First-principles data

1. In2Bi2STe5 (R3m, No. 160): r2SCAN+rVV10 (remark: doubtful: the gap is so narrow that the bands may be inverted) direction-averaged hole mass mh (harmonic mean) 0.461 mₑ
2. VCsCl6 (C2/m, No. 12): hybrid DFT (HSE06) (remark: doubtful) direction-averaged hole mass mh (harmonic mean) 3.068 mₑ
3. Ga2SSe2 (I41md, No. 109): DFT-PBEsol direction-averaged hole mass mh (harmonic mean) 0.382 mₑ, shear modulus (VRH average) 11.19 GPa, E_Hill 29.53 GPa, elastic stiffness constant C11 72.66 GPa, elastic stiffness constant C12 13.57 GPa
4. LiZnBO3 (P-1): DFT (r2SCAN) (remark: doubtful) direction-averaged hole mass mh (harmonic mean) 2.645 mₑ
5. Bi3AsS6 (R3m, No. 160): rVV10 direction-averaged hole mass mh (harmonic mean) 0.609 mₑ
6. In2NaClBr2 (I4/mmm, No. 139): DFT-PBEsol direction-averaged hole mass mh (harmonic mean) 0.339 mₑ
7. AlHgSeI (P3m1, No. 156): BEEF-vdW direction-averaged hole mass mh (harmonic mean) 0.783 mₑ
8. ordered Ga0.2Al0.8N (Imm2, No. 44): DFT (r2SCAN) (remark: doubtful) direction-averaged hole mass mh (harmonic mean) 0.893 mₑ